We ran r2SCAN on FeV (space group #221) and found that its magnetic moment per atom is 0.4 Bohr magnetons per atom. In the lab, it shows a saturation moment per atom of 0.49 μB (CuZn type, 0 K, ordered state).

We ran r²SCAN+rVV10 on Fe2VSe3 (space group P21/m) and found that its magnetic moment per atom is 0.0 Bohr magnetons per atom.

When InCoSb (space group #216) is calculated with r2SCAN, the magnetic moment per atom is 0.0 Bohr magnetons per atom.

We ran r2SCAN on RhPtO4 (space group #109) and found that its magnetic moment per atom is 0.1 Bohr magnetons per atom.